Task: estimate the DFT-HSE06 result for neutral V_O in Ca2TiO4 (space group Fddd, no. 70) (28-atom host supercell).
Answer: computed widest DOS gap near the Fermi level E_F 3.314 eV and computed electronic gap between occupied and empty levels 2.146 eV

Q: What does EAM (force field) give for Co3AgCu2 (space group P3m1)?
A: The modulus of rigidity (Hill average) is 44.14 GPa, the isotropic Young's modulus in the Voigt–Reuss–Hill (VRH) scheme is 119.8 GPa, the elastic modulus C11 is 210.7 GPa, the elastic modulus C12 is 106.7 GPa, the elastic modulus C13 is 94.56 GPa and the elastic modulus C33 is 253.2 GPa.

Task: estimate the r2SCAN+rVV10 result for P substituting for N (site 2 of 3) in Nb6CN5 (space group P-6m2) (1 in 20).
Answer: energy of substitution 3.01 eV

Task: estimate the DFT-PBEsol result for Se substituting for Te in a sheet of WTe2 (4.17% Se).
Answer: ionization energy 4.78 eV